Simulation summary

a single Au adatom on Au(100) by transition-state theory on PBEsol with r²SCAN+rVV10's prefactor (remark: the same calculation in r2SCAN+rVV10 missed its lab check on barriers) => jump rate per path along the easiest diffusion direction at 25 °C 0.62 s⁻¹, jump rate per path along the easiest diffusion direction at 100 °C 210 s⁻¹, jump rate per path along the easiest diffusion direction at 250 °C 160000 s⁻¹, jump rate per path along the easiest diffusion direction at 400 °C 6.2e+06 s⁻¹
reduced-density amorphous InGaZnO$_{4}$ (ρ = 5.53 g cm⁻³), Zn atom (bonded to 4 O; 2.96 Å from the defect) at interstitial H (charge +1; as a hydroxyl; nearest metals In at 2.6 Å, In at 2.7 Å, Zn at 2.8 Å, Zn at 3.0 Å and In at 3.1 Å) by HSE06 on r²SCAN geometries (remark: such values missed their lab check; a learned potential made the glass) => ⁶⁷Zn quadrupole coupling C_Q (eQV_zz/h) -25.2 MHz
tin–antimony neutral-atom pair in isolation, b = 0 trajectory on the lowest electronic state found, as a function of relative translational energy by scalar-relativistic r²SCAN (remark: not checked against measurements) => distance of closest approach r$_{0}$ at E = 1 eV 2.034 Å, distance of closest approach r$_{0}$ at E = 3 eV 1.941 Å, distance of closest approach r$_{0}$ at E = 10 eV 1.758 Å, distance of closest approach r$_{0}$ at E = 30 eV 1.524 Å, distance of closest approach r$_{0}$ at E = 100 eV 1.242 Å, distance of closest approach r$_{0}$ at E = 300 eV 0.996 Å
N_O in amorphous Ga-Zn oxide (Ga:Zn = 2:1), at the oxygen site bound to gallium at 1.81 and 1.88 Å and to zinc at 1.99 Å before defect formation by HSE06 (relaxed in HSE06) (remark: a learned potential made the glass; not checked against measurements, and a related check on crystals missed; one site in one model) => donor ionization energy (1+/0) 1.68 eV, (0/1−) CTL below the CBM 1.01 eV, (1+/1−) CTL above the VBM 2.00 eV, (1+/0) CTL above the VBM 1.67 eV, acceptor ionization energy (0/1−) 2.33 eV
NiBi3 in Pnma, r2SCAN structure, axes b < a < c by LAK + Boltzmann transport with a constant mean free path (remark: not checked against measurements; without dispersion, so weakly bound layers or chains may lie too far apart) => orbital magnetoresistance with the field perpendicular to the current (three-axis average, field × mean free path = 100 T nm) 3.2 %, orbital magnetoresistance with the field perpendicular to the current (three-axis average, field × mean free path = 1000 T nm) 72 %, orbital contribution to the longitudinal magnetoresistance at Bλ = 100 T nm, averaged over x, y and z 1.6 %, orbital contribution to the longitudinal magnetoresistance at Bλ = 1000 T nm, averaged over x, y and z 23 %
monoclinic HfO2 in P21/c, Sn on Hf's site by r²SCAN (remark: this charge state isn't settled) => Bader charge of the Sn atom in charge state +2 2.60 e
Al(N(CH$_{3}$)$_{2}$)2* + RhCl(CO)$_{2}$* → Al(N(CH$_{3}$)$_{2}$)2Cl* + Rh(CO)$_{2}$* on the Al/Rh-terminated RhAl(110) surface by RPBE//rev-vdW-DF2 (remark: this method puts whole depositions too far uphill) => reaction energy at infinite separation of the adsorbed species -0.97 eV
SiH$_{2}$(OH)-Si(SiH$_{3}$)(GeH$_{3}$)$_{2}$ in water, dash indicates the target bond, before onset of attack by ωB97M-V/SMD//B3LYP-D4 => Si(central)–Si(leaving) Wiberg index 0.95, central Si atomic charge (IAO) 0.91 e, intrinsic atomic orbital (IAO) charge of the departing silicon -0.16 e, energy of the highest occupied molecular orbital -9.358 eV, energy of the lowest unoccupied molecular orbital (which may be diffuse) 0.706 eV
nitrogen incorporated in place of oxygen in an amorphous oxide of In, Ga and Zn in the atomic ratio 1:3:2, E$_{F}$ = E$_{C}$, μ = ½E(N$_{2}$) and ½E(O$_{2}$), site with original d(O–Ga) = 1.84 Å, d(O–Zn) = 1.89 Å, d(O–In) = 2.16 Å by HSE (remark: a learned potential made the glass; not checked against measurements, and a related check on crystals missed; a single hole may be bound too weakly; one site in one model; may include the glass's own relaxation) => formation energy at charge 0 4.47 eV
amorphous Si$_{3}$N$_{4}$ surface with 4.3 NH$_{2}$ nm⁻² and 4.3 NH nm⁻², reaction Mo(CO)6 → Mo(CO)5* + CO at a full inhibitor layer of butylamine (bound by BuNH2 → C4H11N*; 1.7 per nm²), 1.16 nm² slab cell, gas phase at 10 Pa by transition-state theory on HSE06-D3(BJ)//r²SCAN+rVV10 (remark: not checked against measurements; its edge-sharing tetrahedra may be unusually reactive; one patch of a glass that a learned potential made; the reference layer relaxed to a lower form; the slab has a lower form; with estimated vibrations) => Arrhenius activation energy of the reaction from the adsorbed state at 250 °C 1.07 eV, log10(k/s⁻¹) from the adsorbed state at 250 °C 2.2, decadic logarithm of the reverse reaction rate constant, k in s⁻¹, at 250 °C 4.2, activation energy from the local Arrhenius slope for gaseous product desorption at 250 °C 0.16 eV, log10 k$_{des}$ (k$_{des}$ in s⁻¹) for the gaseous product at 250 °C 12.9, log10 of the reaction probability per impingement at T = 250 °C -9.2
amorphous In2O3, O atom (bonded to 4 In; 3.94 Å from the defect) at interstitial H (charge +1; as a hydroxyl; nearest metals In at 2.6 Å, In at 2.6 Å, In at 2.9 Å, In at 3.0 Å and In at 3.2 Å) by r²SCAN (remark: such values missed their lab check; a learned potential made the glass) => ¹⁷O C_Q 1.10 MHz, EFG tensor asymmetry 0.52
H$_{2}$ adsorbed on Cl-precovered Rh(111) with 4.0 Cl atoms per nm², A = 1.01 nm² by RPBE//rev-vdW-DF2 (remark: the same calculation in rev-vdW-DF2 missed its lab check on clean surfaces; it may split as it lands) => adsorption energy penalty vs. the clean surface (positive = weaker binding) 0.20 eV